Calculated properties

Compound, Symmetry, System, Method, Remark, Defect formation energy [eV]
monoclinic Ag3Cu2Al5, Cm, "neutral Ag on the Al site (next to 5 Ag, 6 Al and 1 Cu), 30-atom supercell, elemental reference states", r2SCAN, -, -0.3
triclinic Rb2AgPS4, P-1, "neutral S vacancy (site 2 of 4), 32-atom supercell, elemental reference states", PET-MAD-S 1.6 (machine-learned potential), -, 1.8
cubic ScRhNi4, F-43m, "neutral Sc vacancy, 24-atom supercell, elemental reference states", LDA, doubtful: it includes the strain energy of another functional's geometry, 5.7
tetragonal Sc2PtPd, P4/mmm, "neutral Pd vacancy, 32-atom supercell, elemental reference states", HSE06, doubtful: it includes the strain energy of another functional's geometry, 2.0
Pd5Ag4, I4/mmm, "neutral Ag vacancy, 27-atom cell, Ag-rich", r2SCAN+rVV10, -, 1.6
monoclinic BaScAuS3, P2_1/m, "neutral Au vacancy, 48-atom supercell, elemental reference states", rev-vdW-DF2, doubtful: it includes the strain energy of another functional's geometry, -0.2
trigonal ordered HfS0.5Se1.5, P3m1, "neutral Se on the S site, 24-atom supercell, elemental reference states", r2SCAN+D3(BJ), -, 0.5
hexagonal Mo3InS3, P6_3/m, "neutral interstitial In, 28-atom supercell, elemental reference states", MACE-MPA-0 (machine-learned potential), -, 0.7